{"compound": "rutile TiO2", "space_group": "P42/mnm", "system": "vacancy of O, charge 0, spin 1, about C1 symmetry, nucleus: Ti with 6 O at 1.98 to 2.05 Å, 7.52 Å from the atom with the most spin", "method": "DD-PBE0 on HSE06 geometries", "remark": "not checked against measurements", "nuclear quadrupole coupling constant C_Q of ⁴⁷Ti [MHz]": 25.8}
{"compound": "tetragonal STO", "space_group": "#140", "system": "osmium replacing titanium, charge +1, spin 3/2, about C1 symmetry, nucleus: Ti with 6 O at 1.87 to 2.04 Å, 3.93 Å from the atom with the most spin, mean of 3 alike", "method": "r²SCAN on HSE06 geometries", "remark": "not checked against measurements; some of the distortion may be the host's own", "nuclear quadrupole coupling constant C_Q of ⁴⁷Ti [MHz]": 9.21}
{"compound": "wurtzite AlN", "space_group": "P63mc", "system": "Hf on Al's site next to Ti on Al's site, charge +1, spin 1/2, about Cs symmetry, nucleus: Ti with 4 N at 1.94 to 2.08 Å, part of the defect and with the most spin", "method": "r²SCAN on HSE06 geometries", "remark": "not checked against measurements", "nuclear quadrupole coupling constant C_Q of ⁴⁷Ti [MHz]": -27.7}
{"compound": "MgO", "space_group": "Fm-3m", "system": "N on O's site next to Ti on Mg's site, charge -1, spin 1, about C2 symmetry, nucleus: Ti with 1 N at 2.08 Å and 5 O at 2.19 to 2.20 Å, part of the defect and with the most spin", "method": "DD-PBE0 on HSE06 geometries", "remark": "not checked against measurements", "nuclear quadrupole coupling constant C_Q of ⁴⁷Ti [MHz]": 34.1}
{"compound": "monoclinic zirconium dioxide", "space_group": "#14", "system": "hafnium replacing zirconium paired with titanium replacing zirconium, charge -1, spin 1/2, about C1 symmetry, nucleus: Ti with 7 O at 2.03 to 2.34 Å, part of the defect and with the most spin", "method": "hybrid DFT (HSE06)", "remark": "not checked against measurements", "nuclear quadrupole coupling constant C_Q of ⁴⁷Ti [MHz]": 63.1, "EFG asymmetry (V_xx − V_yy)/V_zz": 0.75}